Compound	Symmetry	System	Method	Remark	Result
orthorhombic PbAg₂STe₂	No. 36	keeping the Ag₂GeSTe₂ lattice	optB86b-vdW	-	density of states within about 0.4 eV of the Fermi energy 0.453 states/eV per atom
tetragonal SnCo₂Fe₈Si	No. 139	-	hybrid DFT (HSE06)	-	density of states within about 0.4 eV of the Fermi energy 0.320 states/eV per atom; spin polarisation near the Fermi level -19.12 %; largest atomic spin magnetic moment 3.244 Bohr magnetons
hexagonal Al₃CoMg₂	No. 194	-	r2SCAN+rVV10	-	density of states within about 0.4 eV of the Fermi energy 0.479 states/eV per atom
BaSr2Au3O6	C2/m	-	DFT-PBEsol	-	density of states within about 0.4 eV of the Fermi energy 1.084 states/eV per atom; GH 13.21 GPa; E_Hill 36.83 GPa; highest phonon frequency at q = 0 for the cell used in the calculation 674.9 1/cm; ΔH_mix relative to BaAuO₂ (R-3m) and SrAuO₂ (R-3m) 1.800 meV/atom; Voigt-Reuss-Hill Poisson ratio ν_VRH 0.394
tetragonal Co₆Ti₄ScLu	No. 139	external pressure of 5 GPa	DFT (r2SCAN)	-	density of states within about 0.4 eV of the Fermi energy 0.442 states/eV per atom; spin polarisation near the Fermi level 63.00 %; largest atomic spin magnetic moment 1.264 Bohr magnetons
trigonal Pb₂HgSn₃S₆	No. 162	-	DFT (r2SCAN)	-	density of states within about 0.4 eV of the Fermi energy 0.221 states/eV per atom; highest phonon frequency at q = 0 for the cell used in the calculation 218.0 1/cm
LaNiO3	Imma	-	DFT (LDA)	-	density of states within about 0.4 eV of the Fermi energy 0.483 states/eV per atom
cubic ordered Mg₀.₂₅Zn₁.₇₅Si	No. 215	-	DFT (LDA)	doubtful	density of states within about 0.4 eV of the Fermi energy 0.228 states/eV per atom
HfNb4Mo	Amm2	-	DFT (r2SCAN)	-	density of states within about 0.4 eV of the Fermi energy 1.123 states/eV per atom; highest phonon frequency at q = 0 for the cell used in the calculation 216.8 1/cm; ΔH_mix relative to Hf₅Mo (Cmmm) and Nb₅Mo (Cmmm) 34.74 meV/atom
Ti2CB	P-3m1	-	SCAN+rVV10	-	density of states within about 0.4 eV of the Fermi energy 0.349 states/eV per atom
monoclinic Bi₂Sc₆SbS₃	No. 12	under uniaxial strain of +1.6% in the [010] direction	r2SCAN+D3(BJ)-ATM+SOC	-	density of states within about 0.4 eV of the Fermi energy 0.484 states/eV per atom; energy relative to the unstrained structure 1.855 meV/atom; uniaxial stress σ (positive in tension) 1.688 GPa
Au2Cu	P-1	-	vdW-DF3-opt1	-	density of states within about 0.4 eV of the Fermi energy 0.283 states/eV per atom